At the r2SCAN level, a Zn atom (bonded to 5 O at 1.96 to 2.27 Å) in reduced-density amorphous InGaZnO₄ (ρ = 5.24 g cm⁻³) (defect-free, quenched sample 1) (remark: such values missed their lab check; a learned potential made the glass) shows a ⁶⁷Zn C_Q of -10.8 MHz and a quadrupolar asymmetry parameter η_Q of 0.86.
At the r²SCAN+rVV10 level, the etch step (*O)3SiF + HF(g) + iPrOH(g) → (*O)2SiF2 + *OH + CH3(CH(CH3)(OH))(g) (HF breaking the Si-O back bond, with iPrOH as the proton's relay) on amorphous SiO₂ with a surface OH density of 4.1 nm⁻² (at the Si that starts bonded to F at 1.58, O at 1.60, O at 1.61 and O at 1.63 Å, whose 1.61 Å bond breaks, 1.45 nm² cell) (remark: not checked against measurements; one patch of a glass that a learned potential made; one site of one small amorphous model; the reference surface relaxed to a lower form; the surface is metastable, as it has a lower form) shows a coadsorption energy E_coads of both reactant molecules (negative = bound) of -1.39 eV, a ΔE_rxn with reactants and products at infinite separation of -1.36 eV, a reaction energy from separated reactants to adsorbed products of -2.07 eV and a desorption energy E_des of the volatile product of 0.71 eV.
According to HSE06-D3(BJ)//r²SCAN+rVV10, (1-ethyl-1,4-cyclohexadiene)(ethylbenzene)ruthenium adsorbed on H/Si(100)-(2×1) at one H per dimer atom (1.18 nm² cell) (remark: not checked against measurements) has an energy of molecular adsorption, with negative values meaning bound of -0.78 eV.
According to HSE06, a vacancy of O in monoclinic HfO2 in P21/c (on the O site with 3 Hf neighbours at a mean 2.08 Å, net spin 0 μB at charge +2 and 1 μB at charge +1) has a ΔQ in the one-dimensional configuration coordinate diagram (+2/+1) of 3.67 amu^½ Å and a largest atom displacement on changing charge state, +2/+1 of 0.22 Å.